First-principles data

According to r2SCAN, tricopper silicide [C2/m] has a number of electrons in occupied 3d states per Cu atom of 9.7, a centroid of the occupied Cu 3d PDOS (EF = 0) of -3.73 eV, a number of electrons in occupied 3p states per Si atom of 3.3 and a centroid of the occupied Si 3p PDOS (EF = 0) of -5.02 eV. At the r2SCAN level, Au2Sn2Sr [P4/nmm] shows an energy width ΔE of the hyperbolic window of 0.00 eV and an interband ε2 averaged over 800–2500 nm of 29. At the r2SCAN level, Mg2Ag6Al [P42/mnm] shows a R(450 nm) of 68 %, a R(550 nm) of 71 %, a R(633 nm) of 78 % and a R(650 nm) of 79 %. According to HSE06, LiPuS4U2 [P2/m] has a computed band gap Eg of 0.00 eV. At the r²SCAN+rVV10 level, Cu2FeGeTe4 [I-42m] shows an average Bader volume of Cu of 16.6 Å^3, an average Bader volume of Fe of 16.4 Å^3, an average Bader volume of Ge of 21.3 Å^3 and an average Bader volume of Te of 35.4 Å^3. According to r2SCAN, Hg3Tb [P6_3/mmc] has a bare plasma frequency ωpl of 5.01 eV, an RMS Fermi velocity of 7.07 ×10⁵ m/s, a ρ·λ of 14.5 ×10⁻¹⁶ Ω m², a smallest intraband plasma frequency of 4.82 eV, a maximum plasma frequency of 5.10 eV and a ρλ along the most favorable axis of 14.1 ×10⁻¹⁶ Ω m². At the r²SCAN+rVV10 level, Cl6Cs2Ta [Fm-3m] shows an on-site magnetic moment m_Ta of 0.55 μB. At the r2SCAN level, Cu5Ag4 [I4/mmm] shows an interband ε2 averaged over 800–2500 nm of 5.6.